DFT results

NbMoS3Se, sheet by DFT-PBEsol => density of electronic states g(E) within roughly 0.2 eV on either side of the Fermi level 0.468 states/eV per atom
magnesium tin zinc oxide (MgSn3Zn2O6) (space group No. 6) by MACE-MPA-0+D3(BJ) (machine-learned potential) => compression modulus 68 GPa
hafnium titanium niobium nitride (Hf2Ti2NbN5) (space group No. 160) by TPSS => density of electronic states g(E) within roughly 0.2 eV on either side of the Fermi level 0.365 states/eV per atom
Eu-Fe-Al compound EuFe4Al8 (space group No. 139) by PBE+U => a-axis lattice constant 8.793 Å, unit cell dimension c 5.055 Å [observed: a = 8.846, c = 5.084 Å (CeMn4Al8 type)]
CdZnS2 (space group P3m1) by revPBE => average electron effective mass 0.16 m_0
WSSe (space group Cm), +3% uniaxial strain along [010], other dimensions held by GFN1-xTB (tight binding) => direction-averaged hole mass m_h (harmonic mean) 0.610 m_0, strain energy 8.958 meV/atom, uniaxial stress σ (positive in tension) 5.146 GPa
Al1 O4 Sb1 (space group No. 152), under 6 GPa by RPBE => calculated E_g 2.65 eV
NbMo2 (space group P-3m1) by DFT-PBE => mean atomic volume 16.5 Å^3/atom
ordered AlP0.4As0.6 (space group No. 160) by DFT-PBE => lowest optical-branch frequency at the BZ center (negative for an imaginary mode) 54.69 1/cm, mean electronic dielectric constant ε_∞ 8.938, static refractive index n(0) averaged over directions 2.990, birefringence (n_e − n_o) -0.005
strontium iron nitride (Sr3FeN3) (space group No. 176) by DFT-PBEsol (remark: not the ground state) => enthalpy of formation -0.76 eV atom⁻¹
lead hafnium oxide (PbHfO3) (space group No. 87), under biaxial strain of +1% in the (001) plane by MACE-MPA-0 (machine-learned potential) => strain energy 0.714 meV/atom, mean biaxial stress (tension positive) 0.640 GPa
vacancy-ordered double perovskite Rb2WCl6 (space group Fm-3m) by PET-MAD-S 1.6 (machine-learned potential) => compression modulus 15 GPa